Calculated properties

With r2SCAN+SOC, we obtain for the point defect He_i (q = 0) in intermetallic La3RhIn3Sn2 (P31m) (27-site supercell, all Δμ = 0 relative to the elemental phases) (remark: doubtful: it includes the strain energy of another functional's geometry) an energy of formation of 1.46 eV.
With PET-OMat-S (machine-learned potential), we obtain for the point defect v_Co (q = 0) (next to 12 Co) in intermetallic CrCo7 (Fm-3m) (Cr-rich limit, 32-atom supercell) an energy of formation of 1.93 eV.
With HSE06 hybrid DFT, we obtain for a neutral Li interstitial in Hg3Zn5SSe7 (Pm) (32-atom cell, from the pure elements) (remark: doubtful: it includes the strain energy of another functional's geometry) an energy of formation of 0.04 eV.
Calculations on the point defect v_S (q = 0) in a sheet of GaSF (48-site supercell, all Δμ = 0 relative to the elemental phases) with DFT (PBEsol) yield an energy of formation of 3.14 eV.
With r2SCAN-L, we obtain for the point defect Zn_La (q = 0) in intermetallic La2RuZn3 (R-3m) (24-site supercell, all Δμ = 0 relative to the elemental phases) (remark: doubtful: it includes the strain energy of another functional's geometry) an energy of formation of 0.46 eV.
Calculations on a neutral As-on-P antisite (site 4 of 5) in In2Al4P5As (P3m1) (48-atom cell, from the pure elements) with r2SCAN meta-GGA yield an energy of formation of 0.12 eV.
With r2SCAN+SOC, we obtain for the point defect v_Ta (q = 0) (site 1 of 2) in TaWC (tantalum tungsten carbide) (P-3m1) (48-site supercell, all Δμ = 0 relative to the elemental phases) (remark: doubtful: it includes the strain energy of another functional's geometry) an energy of formation of 4.51 eV.
With DFT (PBEsol), we obtain for the point defect Al_Sb (q = 0) in AlZr4C2Sb (P-6m2) (32-site supercell, all Δμ = 0 relative to the elemental phases) an energy of formation of 0.23 eV.
With BEEF-vdW, we obtain for the point defect v_Ni (q = 0) (site 1 of 2) in intermetallic NbNi4Al5 (P4/mmm) (40-site supercell, all Δμ = 0 relative to the elemental phases) (remark: doubtful: it includes the strain energy of another functional's geometry) an energy of formation of 1.16 eV.
Calculations on the point defect v_B (q = 0) (site 2 of 2) in Ta4B3Sn (P63/mmc) (48-site supercell, all Δμ = 0 relative to the elemental phases) with r2SCAN+SOC (remark: doubtful: it includes the strain energy of another functional's geometry) yield an energy of formation of 2.39 eV.
Calculations on a neutral Pt interstitial in YPtAu2 (I-4m2) (36-atom cell, from the pure elements) with r2SCAN-L (remark: doubtful: it includes the strain energy of another functional's geometry) yield an energy of formation of 2.51 eV.
Calculations on the point defect W_Fe (q = 0) in intermetallic V2WFe (Fm-3m) (32-site supercell, all Δμ = 0 relative to the elemental phases) with BEEF-vdW yield an energy of formation of 0.12 eV.
Calculations on the point defect v_Sb (q = 0) (site 2 of 4) in ordered GaAs0.125Sb0.875 (Amm2) (32-site supercell, all Δμ = 0 relative to the elemental phases) with PBEsol+D3(BJ) (remark: doubtful: it includes the strain energy of another functional's geometry) yield an energy of formation of 2.90 eV.
Calculations on the point defect In_Sc (q = 0) in Sc3FeIn3Ge2 (scandium iron indium germanide) (P31m) (27-site supercell, all Δμ = 0 relative to the elemental phases) with HSE06 hybrid DFT (remark: doubtful: it includes the strain energy of another functional's geometry) yield an energy of formation of 2.53 eV.
Calculations on the point defect Ga_Pt (q = 0) in intermetallic PtNi2Ga (I-4m2) (32-site supercell, all Δμ = 0 relative to the elemental phases) with PET-OMat-S (machine-learned potential) yield an energy of formation of 0.20 eV.
With LAK, we obtain for the point defect Sr_Ba (q = 0) in ordered Ba0.5Sr0.5Al2 (F-43m) (24-site supercell, all Δμ = 0 relative to the elemental phases) (remark: doubtful: it includes the strain energy of another functional's geometry) an energy of formation of -0.37 eV.
Calculations on the point defect Au_Ag (q = 0) in Au5AgSb (gold silver antimonide) (P4/mmm) (28-site supercell, all Δμ = 0 relative to the elemental phases) with r2SCAN meta-GGA yield an energy of formation of 0.18 eV.
Calculations on the point defect H_i (q = 0) in intermetallic V15Pt (Pm-3m) (V-rich limit, 32-atom supercell) with rMS-RPBEl (remark: doubtful: it includes the strain energy of another functional's geometry) yield an energy of formation of -0.18 eV.
With DFT (PBEsol), we obtain for the point defect v_Ta (q = 0) (site 1 of 3) in TiTa3Nb2C3 (titanium tantalum niobium carbide) (P3m1) (36-site supercell, all Δμ = 0 relative to the elemental phases) an energy of formation of 5.93 eV.
Calculations on the point defect Ir_i (q = 0) in intermetallic Ba2Ir3AgSn4 (P-4m2) (30-site supercell, all Δμ = 0 relative to the elemental phases) with PET-MAD-S 1.6 (machine-learned potential) yield an energy of formation of 1.51 eV.
Calculations on the point defect Ru_Hf (q = 0) (13-fold site) in intermetallic Hf6RuAl2 (P-62m) (27-site supercell, all Δμ = 0 relative to the elemental phases) with LAK (remark: doubtful: it includes the strain energy of another functional's geometry) yield an energy of formation of 0.01 eV.
Calculations on a neutral N interstitial in Hf2InN (R3m) (28-atom cell, from the pure elements) with r2SCAN meta-GGA (remark: doubtful) yield an energy of formation of 0.08 eV.
With SCAN, we obtain for the point defect Ge_Pd (q = 0) (site 3 of 3) in Pd5RuGeSi2 (Amm2) (36-site supercell, all Δμ = 0 relative to the elemental phases) (remark: doubtful: it includes the strain energy of another functional's geometry) an energy of formation of 0.35 eV.
With HSE06 hybrid DFT, we obtain for a neutral P vacancy (site 4 of 5) in In3Al3P5Sb (Cm) (36-atom cell, from the pure elements) (remark: doubtful: it includes the strain energy of another functional's geometry) an energy of formation of 3.62 eV.
Calculations on the point defect H_i (q = 0) in Ru3Sn2S2 (ruthenium tin sulfide) (R-3m) (28-site supercell, all Δμ = 0 relative to the elemental phases) with rMS-RPBEl (remark: doubtful: it includes the strain energy of another functional's geometry) yield an energy of formation of 0.26 eV.
With DFT (PBEsol), we obtain for the point defect Ag_Sn (q = 0) in Nb4AgSnC2 (niobium silver tin carbide) (P-6m2) (32-site supercell, all Δμ = 0 relative to the elemental phases) an energy of formation of 0.13 eV.
With PET-OMat-S (machine-learned potential), we obtain for the point defect Fe_Ru (q = 0) in intermetallic HfRuFeGa (F-43m) (32-site supercell, all Δμ = 0 relative to the elemental phases) an energy of formation of 0.65 eV.
With DFT (PBEsol), we obtain for the point defect Hg_Se (q = 0) (next to 4 Hg) in Hg5CdSe2Te4 (Cm) (36-site supercell, all Δμ = 0 relative to the elemental phases) an energy of formation of 1.67 eV.
With PET-MAD-S 1.6 (machine-learned potential), we obtain for the point defect v_Te (q = 0) (site 3 of 3) in W3NbSe5Te3 (Cm) (24-site supercell, all Δμ = 0 relative to the elemental phases) (remark: doubtful: it includes the strain energy of another functional's geometry) an energy of formation of 2.40 eV.
With r2SCAN meta-GGA, we obtain for the point defect Ge_Ti (q = 0) in Ti2Pd9Ge (titanium palladium germanide) (P4/mmm) (48-site supercell, all Δμ = 0 relative to the elemental phases) an energy of formation of 0.94 eV.
Calculations on the point defect Au_Mn (q = 0) in intermetallic MnAu5Al (P4/mmm) (28-site supercell, all Δμ = 0 relative to the elemental phases) with DFT (PBEsol) yield an energy of formation of 0.04 eV.
With DFT (PBEsol), we obtain for the point defect v_In (q = 0) (site 3 of 3) in intermetallic Ag2In (P-6m2) (Ag-rich limit, 48-atom supercell) an energy of formation of 0.56 eV.